Simulation summary

AlC4Ta2Ti (space group P2/m); r2SCAN; electronic density of states near the Fermi level (within about 0.4 eV): 0.207 states/eV per atom